formula & case & theory & remark & O K-edge XANES onset energy at σ = 0.25 Mb [eV] & intensity-weighted mean energy of the O K-edge absorption (528–548 eV) [eV] & position of the 1st of 4 absorption peaks at the O K edge [eV] & hν at the 2nd of 4 O K-edge absorption maxima [eV] & O K-edge photoabsorption peak location (no. 3 of 4) [eV] & O K-edge XAS peak position (4th of 4 peaks) [eV] \\
\hline
amorphous-phase InGaZnO$_{4}$ & O atom (neighbours Ga at 1.82 Å (which has 4 O), Zn at 2.04 Å (5 O), In at 2.10 Å (5 O)), quenched structure 5, no defects, broadening of 1 eV, energy axis shifted so the ZnO peak matches experiment & r2SCAN with a full core hole & such values missed their lab check; a learned potential made the glass & 531.85 & 538.43 & 533.5 & 535.5 & 538.4 & 546.4 \\